transition-state theory on rev-vdW-DF2//r2SCAN+rVV10 run on amorphous Al2O3 (7.2 OH per nm²) with Mo(NtBu)2(NMe2)2 chemisorbed at a surface O-H site as O-Mo(NtBu)2(NMe2)* after loss of one dimethylamine molecule, H2 adsorbed, 2.22 nm² slab cell, gas phase at 10 Pa (remark: not checked against measurements; one patch of a glass that a learned potential made; the precursor's own reaction is doubtful; the slab has a lower form) finished: log10 of the equilibrium fractional coverage of the molecular (non-dissociated) precursor state at 250 °C, ignoring its reactions = -7.9
transition-state theory on rev-vdW-DF2//r2SCAN+rVV10 run on a-SiO2 slab with 4.1 surface OH per nm², RuO4 adsorbed on a full inhibitor layer of 1,2,4-triazole (bound by triazole + OH* → C2H2N3* + H2O; 3.4 per nm²), 1.45 nm² slab cell, gas phase at 10 Pa (remark: not checked against measurements; one patch of a glass that a learned potential made; the slab has a lower form; with estimated vibrations) finished: log10 of the equilibrium fractional coverage of the molecular (non-dissociated) precursor state at 250 °C, ignoring its reactions = -8.6
transition-state theory on rev-vdW-DF2//r2SCAN+rVV10 run on pristine Ru(0001), tricarbonyl(trimethylenemethane)ruthenium adsorbed on a full inhibitor layer of acetylacetone (enol) (bound by Hacac → C5H7O2* + ½ H2; 2.5 per nm²), 1.57 nm² slab cell, gas phase at 10 Pa (remark: not checked against measurements; with estimated vibrations) finished: log10 of the equilibrium fractional coverage of the molecular (non-dissociated) precursor state at 250 °C, ignoring its reactions = -9.9
transition-state theory on r2SCAN+rVV10 run on pristine W(110), bis(ethylbenzene)molybdenum adsorbed on a full inhibitor layer of aniline (bound by aniline → C6H6N* + ½ H2; 2.0 per nm²), less one molecule per cell,, 1.48 nm² slab cell, gas phase at 10 Pa (remark: not checked against measurements; a structure isn't fully relaxed; with estimated vibrations) finished: log10 of the equilibrium fractional coverage of the molecular (non-dissociated) precursor state at 250 °C, ignoring its reactions = 0.0